1. Mg-doped Σ5 (210)[001] symmetric tilt grain boundary in fcc Al, on Al sites, solute coverage 1.12 atoms/nm²: r²SCAN shortest Mg-Al contact 3.00 Å, increase in normal expansion over the pure, solute-free grain boundary 0.03 Å